Simulation summary

Ga3ScO6 (Cm), (001) biaxial strain, ε = -1.2%
functional: PBEsol
remark: doubtful
hole conductivity effective mass (directional harmonic mean): 3.617 m_e